| Formula | Symmetry | Case | Theory | Remark | Result |
|---|---|---|---|---|---|
| orthorhombic Zr3SnN | Cmcm | (100) face, 5.1 Å film | r2SCAN meta-GGA | - | work function 3.47 eV |
| Cr3Si-type V3Ni | - | Bi(Ni), 1 in 8 | r2SCAN meta-GGA | - | density of states within about 0.4 eV of the Fermi level 1.242 states/eV per atom |
| tetragonal WIr2Ga | P4/mmm | (110) face, 8.0 Å film | r2SCAN+SOC | - | work function 4.83 eV |
| MoNiB2 | P21/m | neutral C interstitial, 32-atom cell | optB88-vdW | - | density of states within about 0.4 eV of the Fermi level 0.341 states/eV per atom |
| tetragonal NbPd2Al3 | P4/mmm | - | r2SCAN meta-GGA | - | volume 15.0 Å³/atom |
| La2YLuO6 | R3 | - | GGA-PBEsol | - | transverse speed of sound in a polycrystal 2.652 km/s; elastic Debye temperature 355.7 K; hole mass (harmonic mean over directions) 1.542 m_e |
| triclinic Na4NiTeO6 | P-1 | neutral V(Na) (site 5 of 5), 48-atom cell, from the pure elements | r2SCAN meta-GGA | - | formation energy 3.28 eV |
| triclinic RbSbF3Br | P-1 | (010) face, 13.6 Å film | HISS | doubtful: it includes the strain energy of another functional's geometry | surface energy 0.11 J/m2 |
| hexagonal ZrO | P-62m | - | GGA-PBEsol | - | calculated band gap 0.00 eV |
| tetragonal Nb4CuSi | P4/mcc | - | GGA-PBEsol | - | density of states within about 0.4 eV of the Fermi level 0.876 states/eV per atom |
| tetragonal Ba2As | I4/mmm | (100) face, 9.8 Å film | GGA-PBEsol | - | surface energy 0.32 J/m2 |
| KAgF5 | - | (100) slab, about 13 Å thick (on the ordered crystal's own axes), with Br for the outermost F | vdW-DF3-opt1 | - | calculated band gap 0.00 eV |
| hexagonal CaRuO3 | P6322 | In(Ca), 1 in 6 | HSE06 hybrid DFT | doubtful: the cell isn't fully relaxed | density of states within about 0.4 eV of the Fermi level 0.222 states/eV per atom |
| orthorhombic KZrF5 | Immm | - | r2SCAN+D3(BJ)+SOC | - | calculated band gap 6.86 eV |
| monoclinic Mg5VO6 | C2/m | neutral Vac(Mg) (site 3 of 3), 36-atom cell, from the pure elements | r2SCAN+D3(BJ) | - | formation energy 2.39 eV |
| orthorhombic Li2FeBr4 | Cmmm | - | r2SCAN meta-GGA | - | lattice constant a 7.819 Å; lattice constant b 10.77 Å; lattice constant c 3.868 Å |
| monoclinic TeSe2 | C2/m | two-dimensional crystal, 1 layer | r2SCAN+rVV10 | - | calculated band gap 1.68 eV |
| KLiTlSb | R3m | (11-20) surface, 4.7 Å film | r2SCAN meta-GGA | - | ionization potential 3.82 eV |
| cubic VGe | P213 | (001) face, 4.8 Å film | GGA-PBEsol | - | surface energy 1.73 J/m2 |
| orthorhombic TaNb5Mo6 | Immm | (001) face, 13.5 Å film | r2SCAN meta-GGA | - | work function 4.54 eV |
| monoclinic Cs2TlAs | P21/m | Hg(Tl), 25% Hg | r2SCAN meta-GGA | doubtful: the moment doesn't fit the electron count, so bands are partly filled on this k-mesh | net spin moment of the cell 0.595 μB; largest spin moment on one atom 0.049 μB |
| trigonal RbTlS | P3m1 | Se(S), 1 in 9 | GGA-PBEsol | - | substitution energy -0.01 eV |
| monoclinic KRb2Ag3O6 | P2/m | - | SevenNet-l3i5 (machine-learned potential) | - | bulk modulus 38 GPa |
| tetragonal MnSn2 | I4/mcm | Ir(Sn), 1 in 16 | MACE-MPA-0 (machine-learned potential) | - | substitution energy 0.69 eV |
| monoclinic Cd3Hg3S2Te4 | Pm | Cl(Te) (site 2 of 4), 1 in 8 | GGA-PBEsol | - | substitution energy -0.35 eV |
| orthorhombic TaTeSe3 | Ama2 | - | r2SCAN meta-GGA | - | mean distance from Se to its 5 nearest neighbours 2.845 Å |
| trigonal NbMoCo8Al2 | P3m1 | neutral V(Co) (site 1 of 4), 36-atom cell | v2-sregTM | - | density of states within about 0.4 eV of the Fermi level 1.128 states/eV per atom; spin polarisation near the Fermi level -36.00 %; net spin moment of the cell 33.39 μB; largest spin moment on one atom 1.578 μB |
| V2MoSi | Ama2 | - | PET-MAD-S 1.6 (machine-learned potential) | - | volume 13.4 Å³/atom |
| laitakarite (Bi4Se3) | R-3m | Fe substituting for Bi (3-fold site), 6.25% Fe | rVV10 | - | largest spin moment on one atom 2.834 μB |
| tetragonal LaPt2Zn2 | I4/mmm | Cd(Zn), 1 in 10 | HSE06 hybrid DFT | - | density of states within about 0.4 eV of the Fermi level 0.372 states/eV per atom |
| trigonal Cd4Hg2S5Se | P3m1 | Bi(Hg) (next to 1 S and 3 Se), 1 in 6 | vdW-DF-cx | doubtful: the moment doesn't fit the electron count, so bands are partly filled on this k-mesh | net spin moment of the cell 0.613 μB; largest spin moment on one atom 0.028 μB |
| La2YSn | P4/mmm | - | DFT-LDA | - | density of states within about 0.4 eV of the Fermi level 1.273 states/eV per atom |